Calculated properties

compound; space group; system; theory; remark; result
CdTe (cadmium telluride); -; Ag_Cd-H_i associate, charge 0, C3v symmetry, local vibrational mode: the highest of 2, mainly a stretch of Te-H; r2SCAN; the neighbours' giving way would lower it by roughly 3%; "1D anharmonic fundamental frequency along this mode 1676 cm-1; first-overtone band position including anharmonicity 3328 cm-1; anharmonic fundamental ν01 after H → D isotopic substitution 1200 cm-1; anharmonicity-corrected H/D isotopic wavenumber ratio 1.397; anharmonic frequency shift relative to the harmonic value -4.0 %"
hexagonal lanthanum(III) oxide; P-3m1, no. 164; N_O-H_i associate, q = +1, S = 1/2, 6-fold coordinated O site with a mean La–O distance of 2.73 Å, approximate C1 symmetry; DD-PBE0 on HSE06 geometries; this charge is never the stable one; "total hydrogen spin population 0.06 electrons; total lanthanum spin population 0.03 electrons; total nitrogen spin population 0.79 electrons; total oxygen spin population 0.13 electrons"
InGaZnO4 (IGZO); P2/m, no. 10; Sn_Ga-V_Ga associate, ordered-cation model, N↑ − N↓ equivalent to 1 μB at q = -1 and 0 μB at q = -2; r2SCAN; "one charge is never the lowest (negative U); such values missed their lab check"; "energy released on relaxing charge state -1 from the equilibrium geometry of charge state -2 to its own 0.41 eV; Huang–Rhys factor S for relaxation in charge state -1 from the geometry of charge state -2 8.9; effective mode energy in charge state -1, one-dimensional -1/-2 configuration coordinate 28 meV; energy released on relaxing charge state -2 from the equilibrium geometry of charge state -1 to its own 0.44 eV; Huang–Rhys factor S for relaxation in charge state -2 from the geometry of charge state -1 9.8; effective mode energy in charge state -2, one-dimensional -1/-2 configuration coordinate 29 meV"
β-Si3N4(0001) (6.0 NH2/nm², 6.0 NH/nm²); -; "C atom (in a molecule with no bond to the surface; bonded to 2 H, O and C) of intact adsorbed BuOH, at a coverage of 0.67/nm²"; r2SCAN ΔSCF on r2SCAN+rVV10 geometries; not checked against measurements; "core-level C 1s binding-energy shift (relative to C bonded to 2 H, O and C in gaseous BuOH) -1.60 eV; initial-state part of the C 1s shift (relative to C bonded to 2 H, O and C in gaseous BuOH) -0.60 eV; final-state (screening) part of the C 1s shift (relative to C bonded to 2 H, O and C in gaseous BuOH) -1.00 eV"
a single Rh adatom on monolayer 1T-ZrS2; -; -; HSE06+D3(BJ)//r2SCAN+rVV10; the same calculation in r2SCAN+rVV10 missed its lab check on metal adatoms; adatom adsorption energy, E_ads = E(slab+atom) − E(slab) − E(atom) -4.239 eV
Mn monomer at an A step (square microfacet) on Re(0001); -; -; transition-state theory on r2SCAN+rVV10; "this method missed its lab check on barriers; functionals disagree on its spin; only a scale, as the barrier is under 3 kT"; "adatom jump rate per path on the terrace at 25 °C 2.1e+11 s⁻¹; adatom jump rate per path on the terrace at 100 °C 3.1e+11 s⁻¹; adatom jump rate per path on the terrace at 250 °C 4.8e+11 s⁻¹; adatom jump rate per path on the terrace at 400 °C 6.1e+11 s⁻¹"
amorphous In-Ga oxide (In:Ga = 1:1); -; "O atom (bonded to 2 In and 1 Ga; 3.82 Å from the defect) at interstitial H (charge -1; as a hydroxyl; nearest metals Ga at 2.4 Å, Ga at 2.6 Å, Ga at 2.6 Å, In at 2.7 Å and In at 3.4 Å)"; r2SCAN; "not checked against measurements; a learned potential made the glass; metals trap two of the electrons, and in HSE06 such forms are almost never as stable as charge +1; without the cell's charged background, about 0.2 eV higher per unit of positive charge; with the core hole its sign may differ"; "O 1s binding energy shift without final-state effects, relative to the O average in the defect-free film 0.01 eV; ΔEB(O 1s, initial state) with respect to the same site in the defect-free cell 0.12 eV"
amorphous In-Ga-Zn oxide (In:Ga:Zn = 3:2:1); -; "In atom (bonded to 6 O; 2.71 Å from the defect) at interstitial H (charge -1; as a hydroxyl; nearest metals Ga at 2.4 Å, In at 2.7 Å, Ga at 2.8 Å, Ga at 3.0 Å and Ga at 3.0 Å)"; r2SCAN; "not checked against measurements; a learned potential made the glass; metals trap two of the electrons, and in HSE06 such forms are almost never as stable as charge +1; without the cell's charged background, about 0.2 eV higher per unit of positive charge; with the core hole its sign may differ"; "In 1s binding energy shift without final-state effects, relative to the In average in the defect-free film 0.41 eV; ΔEB(In 1s, initial state) with respect to the same site in the defect-free cell 0.28 eV"
gas-phase ligand exchange Hf(N(CH3)2)4 + BCl3 → Hf(N(CH3)2)3Cl + BCl2N(CH3)2; -; -; PW6B95-D3(BJ)//ωB97X-D3(BJ); not checked against measurements; molar reaction enthalpy ΔrH at T = 298 K -186.2 kJ mol⁻¹
amorphous multicomponent oxide with In, Ga and Zn cations in a mole ratio of 1:4:1; -; "Ga atom (bonded to 4 O; 3.74 Å from the defect) at an O vacancy (charge 0; the missing O was bonded to 2 Ga and 1 Zn; nearest metals Ga at 1.5 Å, Ga at 1.6 Å, Zn at 2.2 Å, Zn at 3.6 Å and Zn at 3.6 Å)"; HSE06 on r2SCAN geometries; "such values missed their lab check; a learned potential made the glass"; C_Q(⁷¹Ga) 22.2 MHz
a-HfO2/a-InGaZn4O7 stack; -; "O atom (bonded to 2 Zn at 1.92 to 2.12 Å and 1 In at 2.12 Å; 5.1 Å from the defect's centre; 2.5 Å into the amorphous InGaZn4O7 from the interface) at N on O's site with added H (charge 0; 6.8 Å into the amorphous InGaZn4O7 from the interface) in a stack"; r2SCAN ΔSCF on HSE06 geometries; "atoms' shifts narrowly missed their lab check; one small model of the interface"; O 1s chemical shift relative to the same atom in the absence of the defect -0.01 eV
GaN (gallium(III) nitride); -; P_N-P_N associate, charge state +2, Cs symmetry; RPBE at r2SCAN's lattice; -; average distance between the defect P atom and 3 neighboring Ga atoms 2.258 Å
Cl* on Si-terminated NbSi2(10-12) with Br preadsorbed at a coverage of 6.5 nm⁻²; -; periodic surface cell of 1.53 square nanometres; rev-vdW-DF2; the surface itself rearranges; shortest Cl-Si distance (adsorbate Cl, surface Si) 2.12 Å
gaseous AlF3(CO); -; name: carbonyltrifluoroaluminium; G0W0@ωB97X-D3(BJ)//ωB97X-D3(BJ); not checked against measurements; "IE of occupied level 8, numbered from the top with degenerate levels merged 36.3 eV; IE of occupied level 9, numbered from the top with degenerate levels merged 38.0 eV"
deprotonation of [Sn(SO4)(H2O)3] to [Sn(SO4)(OH)(H2O)2]⁻ and H⁺ in aqueous solution; -; ligand, in any protonation state: sulfate; PBE0-D3(BJ)/SMD//B3LYP-D4 with 12 explicit outer waters; "the same calculation in ωB97M-V/SMD missed its lab check; the method's mean absolute error on like measurements is 2.2 log units"; acid dissociation constant (pKa) at 25 °C 2.0
amorphous indium-gallium oxide (1:2 In:Ga); -; "In atom (neighbours O at 2.09, 2.14, 2.14, 2.17 and 2.26 Å; nearest metal Ga at 3.07 Å; 6.3 Å from the defect) at an O vacancy holding one H (charge 0; as H on metal; the missing O was bonded to 2 In and 2 Ga; nearest metals Ga at 1.8 Å, In at 2.0 Å, In at 2.3 Å, Ga at 2.5 Å and Ga at 3.7 Å)"; HSE06 on r2SCAN geometries; "not checked against measurements; a learned potential made the glass; it may ionize in a larger cell; this method's Ga and In couplings were 30 to 70% too small in two measured radicals; the isotropic part lacks core polarization; this form is never the stable one in HSE06"; "A_iso(¹¹⁵In) 37.9 MHz; A_min(¹¹⁵In) (hyperfine principal value of smallest magnitude) 37.0 MHz; ¹¹⁵In A-tensor principal value (middle by absolute value) 37.4 MHz; largest-magnitude principal value of the ¹¹⁵In hyperfine tensor 39.1 MHz"